First-principles data

cubic Ca$_8$N$_4$S (space group F$\bar{4}$3m)
functional: r²SCAN shifted to the HSE06 gap
long-wavelength index of refraction: 2.67
ion-clamped dielectric constant: 7.11
refractive index n (λ = 589 nm): 1.24
absorption threshold for vertical transitions at α = 1 μm⁻¹: 1.32 eV
computed absorption edge offset above E$_g$: 0.00 eV
absorption threshold for vertical transitions at α = 10 μm⁻¹: 1.37 eV